Simulation summary

When the Y2Pt2In3(001) surface (C2/m) (slab thickness = 13.6 Å) is calculated with PET-OMAD-S (machine-learned potential), the specific surface energy is 1.1 J/m^2.
We ran r2SCAN on calcium at the strontium position (10-fold site) in Sr3AlO4F (I4/mcm) (1/12 substitution) and found that its substitution energy E_sub is 0.5 eV.
We ran PBEsol on a (010)-oriented slab of Au2Zn2Al (~14 Å thick, indexed on the ordered crystal's axes, outermost Au replaced by Cu) (remark: doubtful: the cells may differ in a second way, such as a distortion that only some of them made, so their differences needn't come from the stated change) and found that its work function Φ is 4.5 eV.
When a neutral strontium vacancy (5-fold site) in Sr2ScO3F (P4/nmm) (28-site supercell, all Δμ = 0 relative to the elemental phases) is calculated with r2SCAN, the formation enthalpy is 9.1 eV.
We ran r2SCAN+rVV10 on BaNiSi (Cmce) and found that its calculated E_gap is 0.0 eV.
We ran HSE06 on a (010)-oriented surface of yttrium sesquiselenide (Y2Se3) (C2/c) (slab thickness = 12.0 Å) and found that its CBM depth below vacuum is 3.3 eV.
When Al10As8BiP (P-4) is calculated with PBEsol, the volume is 23 Å3/atom.
When CaPdCd (Pnma) is calculated with OFR2, the electronic density of states near the Fermi level (within about 0.4 eV) is 0.416 states/eV per atom.
When a neutral barium vacancy (12-fold site) in Ba2Sr2Cu (P4/mmm) (30-site supercell, all Δμ = 0 relative to the elemental phases) is calculated with PBEsol, the formation enthalpy is 0.8 eV.
We ran LDA on Pt substituting for Pd (site 3 of 3) in Pd5Zn6 (C2/m) (1 in 15) (remark: doubtful: it includes the strain energy of another functional's geometry) and found that its substitution energy E_sub is 0.0 eV.
When YZrMo4 (F-43m) is calculated with PBEsol, the electronic density of states near the Fermi level (within about 0.4 eV) is 0.874 states/eV per atom.
We ran optB88-vdW on beta-zirconium monosilicide (Cmcm) and found that its electronic density of states near the Fermi level (within about 0.4 eV) is 0.350 states/eV per atom.